Computed values

crystal; symmetry; theory; remark; result
MnMg2I3Br3; P1; PBEsol; doubtful; direction-averaged hole mass m_h (harmonic mean) 0.953 m_0
Nb2Sr3O8; R-3m; PBEsol; -; direction-averaged hole mass m_h (harmonic mean) 2.161 m_0
CsH2I; Pmmn; LDA; doubtful; direction-averaged hole mass m_h (harmonic mean) 1.223 m_0
Bi3ScSe6; P2_1/m; r²SCAN; -; "direction-averaged hole mass m_h (harmonic mean) 1.004 m_0; polycrystalline shear modulus in the Voigt-Reuss-Hill approximation 10.07 GPa; VRH Young's modulus 27.29 GPa; Poisson's ratio ν_H in the Hill approximation 0.355; v_L (polycrystal) 2.577 km s⁻¹"